Computed values

compound  system  theory  remark  result
clean Ta(110) surface  surface Ta atom (bonded to H and 10 Ta, and to C of the adsorbate; level with the adsorbate-free surface's top heavy atom; one of 3 alike) beside reacted GaMe3 (split into CH3Ga (on Ta) and 2 × CH3 (on Ta)), coverage 0.81 × 10¹⁴ cm⁻²  r2SCAN ΔSCF on r2SCAN+rVV10 geometries  its lab check passed, but had no case like this; other products may be lower  Ta 4f7/2 BE (vs. E_F, one-point calibration to experiment) 22.06 eV; E_B(Ta 4f7/2) − E_B(substrate Ta 4f7/2) 0.50 eV; initial-state component of the Ta 4f7/2 binding energy shift with respect to the substrate line 0.59 eV; final-state term of ΔE_B(Ta 4f7/2) relative to the substrate peak -0.09 eV
distorted form of the adsorbate-free c-TaN(100) surface  surface Ta atom (bonded to 5 N, and to Cl of the adsorbate; 0.7 Å below the adsorbate-free surface's top heavy atom; one of 2 alike) beside intact adsorbed MoCl5, coverage 0.65 × 10¹⁴ cm⁻²  PBEsol ΔSCF on r2SCAN+rVV10 geometries  its lab check passed, but had no case like this; the thin slab distorts; the surface is metastable, as it has a lower form; may be in another magnetic state; the slab is probably too thin, so it may be 0.4 eV off; its calibration, in a metal, may not carry over  Ta 4f7/2 BE (vs. E_F, one-point calibration to experiment) 23.87 eV